AgAuCoO2 (space group C2/c); PBE+U; atomic volume 17 Å^3/atom